Simulation summary

Formula & Symmetry & Case & Theory & Average lattice thermal conductivity at 300 K for a grain size of 20 nm (BTE, HSE06, atomic mass of one element changed) [W m-1 K-1] \\
\hline
SnMg2GeN4 & Pc, No. 7 & temperature: 300, grain: 20, mass of: Ge, mass: 24.3 & Boltzmann equation in the hybrid HSE06, with Ge's mass set to 24.3 & 5.91 \\
chalcopyrite BeGeAs2 & - & temperature: 300, grain: 20, mass of: Be, mass: 65.4 & Boltzmann equation in the hybrid HSE06, with Be's mass set to 65.4 & 7.49 \\
SnZnCs2Te4 & I-42m, No. 121 & temperature: 300, grain: 20, mass of: Cs, mass: 300.0 & Boltzmann equation in the hybrid HSE06, with Cs's mass set to 300 & 0.44 \\
CdMgGe2P4 & I-4, No. 82 & temperature: 300, grain: 20, mass of: Cd, mass: 24.3 & Boltzmann equation in the hybrid HSE06, with Cd's mass set to 24.3 & 4.30 \\
BeZnSe2 & I-42d, No. 122 & temperature: 300, grain: 20, mass of: Be, mass: 65.4 & Boltzmann equation in the hybrid HSE06, with Be's mass set to 65.4 & 4.26 \\